We ran rev-vdW-DF2 on the reaction Si2H6* → 2 SiH3* on Si-terminated NbSi2(10-12) precovered with 13.7 Si per nm² (1.53 nm² cell) (remark: the layer has a lower arrangement that the search missed) and found that its breaking Si–Si bond length in the transition state is 2.62 Å, its transition-state imaginary-mode wavenumber with immobile slab atoms, sign dropped is 305 cm^-1, its Q_ads^TS (Bader, net) is 0.05 e and its ZPE difference between transition state and initial state is -0.05 eV.
We ran r²SCAN on MgZnO2:Sn (space group Pmc2₁) with Sn substituting 6.25% of Zn, [Sn_Zn] = 1.3×10²¹ cm⁻³ (long-range-ordered alloy, regularly spaced neutral dopants, constrained to the pristine r2SCAN cell, no SO coupling) (remark: not checked against measurements) and found that its calculated mean energy of the Sn s in-gap level relative to the valence band maximum is 1.64 eV, its calculated lowest energy of the Sn-derived s level in the gap, relative to the valence band maximum is 1.59 eV, its calculated top of the in-gap Sn s band above the valence band maximum is 1.69 eV, its occupation fraction of the Sn s-derived gap state is 100 % and its Sn share of the in-gap Sn s level is 27 %.